First-principles data

Calculations on the tantalum niobium carbide TaNb2C3 (space group I4/mmm) with r²SCAN yield a N(E) within ~0.2 eV of E_F of 0.285 states/eV per atom.
Calculations on the zirconium niobium fluoride ZrNbF6 (space group Fm-3m) ((001) in-plane biaxial strain of +1.5%) with PBEsol yield a N(E) within ~0.2 eV of E_F of 1.027 states/eV per atom, a total energy per atom referenced to zero strain of 6.028 meV atom⁻¹ and an average of the two in-plane principal stresses (tension taken as positive) of 3.889 GPa.
Calculations on Pd4GeSi (space group C2/m) ((001) in-plane biaxial strain of -2.4%) with PBE yield a N(E) within ~0.2 eV of E_F of 0.367 states/eV per atom.
With LDA, we obtain for the Ga-Bi compound GaBi (space group R-3m) a N(E) within ~0.2 eV of E_F of 0.534 states/eV per atom and an energy relative to the CsCl-type phase of 52.11 meV atom⁻¹.
Calculations on AuAg7 (space group Pmm2) with PBEsol yield a N(E) within ~0.2 eV of E_F of 0.263 states/eV per atom.
With WC, we obtain for the Fe-Co compound Fe2Co (space group I4/mmm) (remark: not the ground state) a N(E) within ~0.2 eV of E_F of 1.719 states/eV per atom, a Fermi velocity averaged over the Fermi surface of 2.491 10⁵ m/s, a spin polarisation of the electronic states near the Fermi level of 39.54 % and a largest local magnetic moment (spin contribution) of 1.887 μB.
With PBE, we obtain for the ruthenium nickel silicide RuNiSi4 (space group R-3m) (P = 5 GPa) a N(E) within ~0.2 eV of E_F of 0.344 states/eV per atom.
With PBEsol, we obtain for TiCo (space group Pm-3m) (-1.5% biaxial strain in the (001) plane) (remark: not the ground state; doubtful) a N(E) within ~0.2 eV of E_F of 1.166 states/eV per atom.